Simulation summary

According to PBEsol, a Be dopant on a Pt site in Ti3Pt in Pm-3n, No. 223 (substitution level 1/8) has a substitutional energy of 2.64 eV.
According to r2SCAN, the (001) Ba2AuO4 surface in I4/mmm, No. 139 (19.3 Å slab) has an electronic density of states near the Fermi level (within about 0.2 eV) of 0.084 states/eV per atom.